formula, space group, system, theory, remark, result
a free-standing (101) film of 6 cation layers cut from rutile (P42/mnm) TiO2, -, "2×1 cell, with 2 HF taken up on each face per 50 Å² cell", LDA on r2SCAN+rVV10 geometries, not checked against measurements; sensitive to the arrangement of H, size of the vacuum-level shift from one face to the other 0.00 eV
silicon (100) surface in the 2×1 reconstruction with one chlorine atom at each end of every dimer, -, "etch step (*Ge)2(*GeCl)SiCl + HCl(g) → (*Ge)(*GeCl)SiCl2 + *GeH (HCl breaking the Si-Ge back bond; Ge in place of three of the site's Si neighbours), in-plane cell area of 1.18 nm²", rev-vdW-DF2//r2SCAN+rVV10, not checked against measurements, ΔE_ads prior to reaction (< 0 when bound) -0.17 eV; reaction energy from separated reactants to product 0.22 eV
MoSi2, I4/mmm, "freestanding [110]-oriented nanowire, 0.82 nm in diameter,, modeled as a periodic Mo6Si12 cell of 18 atoms", RPBE on rescaled r2SCAN geometries, not checked against measurements, energy per atom relative to the bulk crystal at 0 K 0.765 eV atom⁻¹; excess energy per unit nominal surface area at 0 K 1.85 J m-2
a-InGaZnO (In:Ga:Zn = 1:2:1), -, "Zn atom (bonded to 4 O at 1.92 to 2.04 Å), melt-quench model no. 3, without defects", HSE06 on r2SCAN geometries, such values missed their lab check; a learned potential made the glass, zinc-67 quadrupolar coupling C_Q 16.1 MHz
CHCC on the Si-terminated (111) surface of NiSi2, -, -, optB88-vdW//rev-vdW-DF2, the same calculation in rev-vdW-DF2 missed its lab check, E_form using CH4 gas and H2 gas as references 5.31 eV
anatase TiO2 with 1 Ti replaced by Ge in a supercell of 16 formula units, -, "relaxed to zero stress, P-4m2 symmetry", r2SCAN+rVV10, not checked against measurements, effective CN of Ge atoms 6; largest germanium shift from the ideal position 0.00 Å; largest oxygen shift from the ideal position 0.09 Å
4H-SiC, -, "H–N complex (H_i–N_C), 4H polytype, charge +1, spin 1/2, on the quasi-cubic site of C, about Cs symmetry, nucleus: Si with 4 C at 1.88 to 1.91 Å and 1 H at 2.00 Å, 2.0 Å from the atom with the most spin", HSE06 hybrid DFT, this charge is never the stable one; the isotropic part lacks core polarization, A_iso(²⁹Si) -43.8 MHz; A_dip(²⁹Si) (A∥ = A_iso + 2A_dip) 0.55 MHz
isolated slab with 8 metal-atom layers built from bulk ferroelectric Pca21 ZrO2 in the (110) orientation, -, "polar axis [001], no adsorbates", r2SCAN+rVV10, not checked against measurements, ⟨M–O⟩ bond length of 2-coordinated surface O atoms 2.01 Å; mean Bader charge q_B of μ_2-O at the surface -1.26 e; ⟨M–O⟩ bond length of 3-coordinated surface O atoms 2.12 Å; mean Bader charge q_B of μ_3-O at the surface -1.32 e